Simulation summary

According to VASP (PBEsol), InP doped with Mg to 2.3×10¹³ cm⁻³ at a strain of +0.6% (remark: the next with an even envelope) has a next-level splitting of 21.3 meV. At the VASP (PBEsol) level, GaAs containing 1.3×10¹⁴ Ge atoms/cm³ and strained by +0.315% (remark: the next with an even envelope) shows a next-level splitting of 10.5 meV. At the effective-mass theory with HSE06 parameters and dopant level level, Si:Ga ([Ga] = 3×10¹³ cm⁻³, strain ε = +0.52%) (remark: the next with an even envelope) shows a next-level splitting of 33.4 meV. According to effective-mass theory with HSE06 parameters and dopant level, GaP doped with Mg to 1×10¹³ cm⁻³ at a strain of +0.42% (remark: the next with an even envelope) has a next-level splitting of 24.2 meV. At the VASP (PBEsol) level, B-doped Si with a dopant concentration of 3×10¹⁴/cm³ and +0.6% strain (remark: the next with an even envelope) shows a next-level splitting of 24.9 meV. At the effective-mass theory with HSE06 parameters and dopant level level, phosphorus-doped silicon with an impurity concentration of 8.5×10¹⁴/cm³ (remark: the next with an even envelope) shows a next-level splitting of 7.24 meV. At the effective-mass theory with HSE06 parameters and dopant level level, SiC doped with N to 3×10¹³ cm⁻³ at a strain of +0.15% (remark: the next with an even envelope) shows a next-level splitting of 23.1 meV. According to VASP (r²SCAN), InP containing 2×10¹⁴ Cd atoms/cm³ and strained by +0.5% (remark: the next with an even envelope) has a next-level splitting of 23.5 meV. According to VASP (r²SCAN), Si with 7.5×10¹⁴ cm⁻³ Sb at −0.1% strain (remark: the next with an even envelope) has a next-level splitting of 6.32 meV. According to VASP (PBEsol), GaAs containing 1.8×10¹⁴ Si atoms/cm³ and strained by +0.3% (remark: the next with an even envelope) has a next-level splitting of 9.90 meV.